DFT results

| crystal | system | theory | remark | surface energy [J/m²] |
|---|---|---|---|---|
| the (001) surface of non-polar orthorhombic (Pbcn) Hf0.5Zr0.5O2 | with water at a chemical potential of -1.5 eV from a free molecule's energy at 0 K, lowest termination found | r²SCAN+rVV10 | this method missed its lab check | 1.49 |